We ran HSEsol on Ba2SnTe3 in C2/c and found that its calculated energy gap is 2.1 eV.

When B8F32Ga7Lu in I-42m (start: r²SCAN) is calculated with GW (G0W0 from r2SCAN), the calculated energy gap is 3.0 eV.